DFT results

monoclinic AuCu3Ag10 in Pm / GGA-PBEsol / formation energy per atom 0.03 eV atom⁻¹
hexagonal SnO2 in P6322 / GGA-PBEsol / formation energy per atom -1.31 eV atom⁻¹ [observed: SnO2 (tetragonal, P42/mnm): formation enthalpy -581 kJ/mol, or -2.01 eV/atom (293 K)]
monoclinic Mn2CdBr6 in C2/m / r²SCAN+rVV10 / formation energy per atom -1.37 eV atom⁻¹
orthorhombic NiMnCo6Fe8 in Fmmm / r²SCAN / formation energy per atom -0.15 eV atom⁻¹
WHg2TlF6 in Immm / OFR2 (remark: doubtful: it includes the strain energy of another functional's geometry) / formation energy per atom -1.80 eV atom⁻¹
Cu2InGaS4 in I-42m / HSE / formation energy per atom -0.67 eV atom⁻¹
monoclinic InPd2Sb in P21/c / OFR2 (remark: doubtful: it includes the strain energy of another functional's geometry) / formation energy per atom -0.49 eV atom⁻¹
Ta2V4RhNi in Pm / LAK (remark: doubtful: it includes the strain energy of another functional's geometry) / formation energy per atom -0.16 eV atom⁻¹
monoclinic Bi2Ga2Pt4Zr3Hf in C2 / r²SCAN+D3(BJ)-ATM / formation energy per atom -0.98 eV atom⁻¹
tetragonal Ni2Ba3O6 in I4/mmm / HSE (remark: doubtful: it includes the strain energy of another functional's geometry) / formation energy per atom -1.90 eV atom⁻¹
AlGeTe3 in Cmc21 / vdW-DF2 (remark: doubtful: it includes the strain energy of another functional's geometry) / formation energy per atom -0.17 eV atom⁻¹
Mn4Co8Zn3In in Pm-3m / GGA-PBEsol / formation energy per atom 0.03 eV atom⁻¹
Sc4CoPd2Zn in R-3m / PET-OMat-S (machine-learned potential) / formation energy per atom -0.62 eV atom⁻¹
AlBiSe in P21/m, sheet, 1 layer / r²SCAN (remark: doubtful: it includes the strain energy of another functional's geometry) / formation energy per atom -0.50 eV atom⁻¹
triclinic VZnO3 in P-1 / r²SCAN / formation energy per atom -2.14 eV atom⁻¹
orthorhombic Sn4Pt in Ccce / GGA-PBEsol / formation energy per atom -0.33 eV atom⁻¹
rhombohedral Zn2Ag7Ca3 in R-3m / r²SCAN / formation energy per atom -0.23 eV atom⁻¹
monoclinic Sn2SrRb2S4 in C2/m / LDA / formation energy per atom -1.33 eV atom⁻¹
tetragonal BiMgBaH in P4/nmm / GGA-PBEsol / formation energy per atom -0.67 eV atom⁻¹
tetragonal Zr5Sc4 in I4/mmm / GGA-PBEsol / formation energy per atom 0.01 eV atom⁻¹
hexagonal In3CuPd2La3 in P-62m / SG4 (remark: doubtful: it includes the strain energy of another functional's geometry) / formation energy per atom -0.68 eV atom⁻¹
tetragonal Ni2SrP2 in I4/mmm / r²SCAN / formation energy per atom -0.87 eV atom⁻¹
tetragonal HgLi2Br4 in I-4 / GGA-PBEsol / formation energy per atom -1.19 eV atom⁻¹
monoclinic MoWSSe3 in P21/m, nanosheet, number of layers: 1 / r²SCAN+D3(BJ)-ATM / formation energy per atom -0.71 eV atom⁻¹
RbLiSnBr6 in P312 / GGA-PBEsol / formation energy per atom -1.25 eV atom⁻¹
SrScIn in P4/nmm / rMS-RPBEl (remark: doubtful: it includes the strain energy of another functional's geometry) / formation energy per atom -0.34 eV atom⁻¹
CrMo3C2 in Fmm2 / SevenNet-l3i5 (machine-learned potential) / formation energy per atom 0.10 eV atom⁻¹
tetragonal NbCs2Cl4I2 in I4/mmm / OFR2 (remark: doubtful: it includes the strain energy of another functional's geometry) / formation energy per atom -1.62 eV atom⁻¹
rhombohedral Cr3Ti2Hf2N7 in R3m / r²SCAN (remark: doubtful) / formation energy per atom -1.41 eV atom⁻¹
orthorhombic HgCd3Se4 in Amm2 / vdW-DF3-opt1 (remark: doubtful: it includes the strain energy of another functional's geometry) / formation energy per atom -0.48 eV atom⁻¹
BaPtNiAl5 in Imm2 / mBEEF (remark: doubtful: it includes the strain energy of another functional's geometry) / formation energy per atom -0.70 eV atom⁻¹
cubic Cr8Mn3Si5 in Pm-3m / HSE (remark: doubtful) / formation energy per atom 0.28 eV atom⁻¹